formula  system  functional  remark  result
two-atom system of uncharged Nb and I in free space  lowest state found, E(AB) − E(A) − E(B)  scalar-relativistic CCSD(T)  not checked against measurements  interaction potential at an internuclear distance of 0.35 Å 8452.7 eV; interaction potential at an internuclear distance of 0.4 Å 5805.4 eV; interaction potential at an internuclear distance of 0.45 Å 4173.1 eV; interaction potential at an internuclear distance of 0.5 Å 3106.8 eV; interaction potential at an internuclear distance of 0.6 Å 1794.8 eV; interaction potential at an internuclear distance of 0.7 Å 1044.6 eV
[Fe(CN)(H2O)5]⁺(aq) + CN⁻(aq) ⇌ [Fe(CN)2(H2O)4](aq) + H2O  ligand, in any protonation state: cyanide  ωB97M-V/SMD//B3LYP-D4 with 12 explicit outer waters  this method missed its lab check; the method's mean absolute error on like measurements is 1.8 log units  common logarithm of the equilibrium binding constant at 25 °C 6.0; ΔG° of reaction at 25 °C -34.4 kJ mol⁻¹
OH-terminated amorphous SiO2 (4.1 OH nm⁻²)  reaction [C5H9O2]* + MoO2Cl2 → Cl* + [C5H9O2]MoO2Cl at a full inhibitor layer of pivalic acid (bound by tBuCOOH + OH* → C5H9O2* + H2O; 2.8 per nm²), 1.45 nm² supercell  r2SCAN+rVV10  one patch of a glass that a learned potential made; the slab has a lower form  reacting Mo···O separation at the transition state 2.07 Å; reacting Cl···Si separation at the transition state 2.46 Å; reacting Mo···Cl separation at the transition state 2.77 Å; reacting O···Si separation at the transition state 2.68 Å
h-boron nitride  B_N-H_i associate, at the measured lattice, charge +1, Cs symmetry, atom: the defect's B, with 1 H and 3 B as neighbours  DFT (r2SCAN)  -  highest local vibrational mode (LVM) frequency with only this atom allowed to move 1026 cm⁻¹; Einstein-oscillator wavenumber ν̃_E for one atom vibrating along its second-stiffest axis in an otherwise rigid lattice 918 cm⁻¹; single-atom vibrational frequency in the softest direction with all other atoms frozen 419 cm⁻¹
amorphous InGaZnO4 with a surface OH density of 6.9 nm⁻²  C atom (bonded to 3 H and C) of intact adsorbed acetic acid, adsorbed at an areal density of 0.86/nm²  PBEsol ΔSCF on r2SCAN+rVV10 geometries  not checked against measurements; one small patch, and a learned potential made the glass; the surface is metastable, as it has a lower form  C 1s CLS vs. the C site with 3 H and one C as bonded neighbors in gas-phase AcOH -1.16 eV
CH3CHCO* + O* -> CH2CHCO* + OH* on Co (0001)  -  optB88-vdW//rev-vdW-DF2  the same calculation in rev-vdW-DF2 missed its lab check  activation energy Ea (reference: reactants adsorbed separately) 1.42 eV
beta-silicon nitride  O_N-v_N associate, charge-state-specific ground-state geometry  hybrid DFT (HSE06)  the pair may not be bound; not checked against measurements  algebraically smallest eigenvalue of Pij, the elastic dipole tensor, in the +2 charge state with EF at the valence-band edge (positive if the crystal expands) -15.8 eV; intermediate principal value of the elastic dipole tensor (positive = expansive) for charge state +2, Fermi level at the VBM -4.6 eV; P1 in the +2 charge state for EF = Ev (elastic dipole principal values ordered P1 ≥ P2 ≥ P3, positive for dilatation of the crystal) 8.6 eV
NH on an otherwise clean Mo(110) surface  intact molecule, surface coverage 0.89 nm^-2  rev-vdW-DF2  -  shortest N-Mo bond length between adsorbate and surface 2.09 Å
dimerized Si(100)-(2×1), θ(H) = 1 ML, one H on every dimer atom  reaction Si-H* + Si(OEt)4 → Si-Si(OEt)3* + EtOH (ligand exchange on a hydrogen-ended surface), 1.18 nm² surface cell  r2SCAN+rVV10  -  d(Si-Si) of the new bond, product 2.36 Å
Ge-substituted ZrSi2(021) (Si-terminated, one Si → Ge, site depth 5.6 Å)  axes c < a < b  rev-vdW-DF2  -  z(Ge) − z(top atoms of clean surface) -5.60 Å; off-centre displacement of the germanium atom 0.05 Å; shortest Ge–Si distance 2.47 Å; shortest Ge–Zr distance 2.72 Å; QTAIM charge of Ge -0.86 e; greatest distance moved by a host atom 0.07 Å
a-InGaO (In:Ga = 1:1)  In atom (bonded to 6 O; 3.48 Å from the defect) at an O vacancy holding one H (charge +1; as H on metal; the missing O was bonded to 1 In and 2 Ga; nearest metals Ga at 1.8 Å, In at 2.0 Å, Ga at 2.7 Å, Ga at 3.0 Å and In at 3.2 Å)  LAK on r2SCAN geometries  such values missed their lab check, which had only other elements; a learned potential made the glass  quadrupole coupling constant C_Q of ¹¹⁵In -265 MHz
reaction Al(iPr-amd)(C2H5)2* → Al(C2H5)2* + iPr-amd* on Al-terminated θ-CuAl2(001)  iPr-amd: N,N'-diisopropylacetamidinate  r2SCAN+rVV10//rev-vdW-DF2  the same calculation in rev-vdW-DF2 missed its lab check; the saddle has no imaginary mode on a rigid slab; DFT didn't follow the whole path  activation energy from the adsorbed reactant 0.79 eV; TS energy vs. gas-phase reactant -0.35 eV
clean Rh(111)  N atom (bonded to 2 N, and to Rh of the surface) of intact adsorbed benzotriazole, adsorbed at an areal density of 1.01/nm²  r2SCAN ΔSCF on r2SCAN+rVV10 geometries  its lab check passed, but had no case like this  N 1s binding energy (referenced to the Fermi level, calibrated to one measured line) 399.15 eV
gaseous ZrCpH2⁻  triplet, anion of: (cyclopentadienyl)dihydridozirconium  ωB97X-D3(BJ)  -  shortest centre–ligand Zr–C bond distance 2.439 Å; longest Zr(center)–C(ligand) distance 2.535 Å; shortest centre–ligand Zr–H bond distance 1.974 Å; longest Zr(center)–H(ligand) distance 2.004 Å; narrowest Cp-Zr-H angle 114 deg; max ∠(Cp–Zr–H) 135 deg
gas-phase dissociative ionization e⁻ + BMe2(OAc) → BMe(OAc)⁺ + CH3 + 2 e⁻  -  CCSD(T)//ωB97X-D3(BJ)  not checked against measurements  thermochemical onset at 0 K 10.05 eV
an isolated pair of neutral C and S atoms  lowest electronic state found, classical scattering by the repulsive part of the potential, by centre-of-mass energy  scalar-relativistic MP2  not checked against measurements; the basis may hold a barely bound electron too tightly  momentum-transport cross section for collisions at 3000 eV 0.153 Å²